{"formula": "reconstructed m-HfO₂(001), clean until 8.5 O per nm² were replaced by S", "case": "recoil ejection of HfS4 from the surface, Hf at z_top − 1.38 Å (z_top = highest atom), HfS₄ kicked as one unit along the outward normal with its shared ligands, bonded to the surface via 2 Hf-O and 7 S-Hf, A = 1.06 nm², T = 0 K, 17.59 eV recoil, single trajectory, fragment = kicked atoms + ligands that went with them − any that came off", "xc": "r2SCAN molecular dynamics", "surface-ward force on the departing fragment at 173.79 fs [eV/Å]": 1.25, "surface-ward force on the departing fragment at 194.79 fs [eV/Å]": 0.89, "surface-ward force on the departing fragment at 242.64 fs [eV/Å]": 0.69, "surface-ward force on the departing fragment at 296.81 fs [eV/Å]": 0.24}